According to DFT (r2SCAN), a (001) slab of ruthenium tin selenide (RuSnSe) (No. 14) (film thickness 8.8 Å) has a work function of 4.6 eV.
At the DFT (PBEsol) level, a (010) slab of SrZnGa2 intermetallic (No. 63) (film thickness 10.6 Å) shows a work function of 2.7 eV.
According to HSE12s, the (010) surface of Zr2ZnAl (Amm2) (6.7 Å film) has a work function of 3.3 eV.
At the DFT (r2SCAN) level, the (110) surface of NpTe (Fm-3m) (6.5 Å film) shows a work function of 3.2 eV.
At the optB88-vdW level, Cu3Au-type TiIr3(111) (film thickness 8.9 Å) shows a work function of 5.3 eV.
At the DFT (PBEsol) level, a (100) film of Au2Ag3 (about 10 Å thick, with Cd for the outermost Ag) shows a work function of 4.6 eV.
According to DFT (PBEsol), a (110) slab of GdCu intermetallic (No. 221) (film thickness 9.7 Å) has a work function of 3.1 eV.
According to hybrid DFT (HSE06), a (100) slab of CaZrIr2Al intermetallic (No. 119) (film thickness 6.3 Å) has a work function of 3.6 eV.